Computed values

1. La2YAlN in P4/mmm: PET-OMAD-S (machine-learned potential) mean atomic volume 24.4 Å^3/atom
2. Pb4MgS5 in #166: r2SCAN meta-GGA mean atomic volume 24.8 Å^3/atom
3. Pd4Te3Se5 in P3m1: DFT (PBEsol) mean atomic volume 20.9 Å^3/atom
4. In2TeS4 in #12, (001) biaxial strain, ε = -1.5%: MACE-MPA-0+D3(BJ) (machine-learned potential) mean atomic volume 25.3 Å^3/atom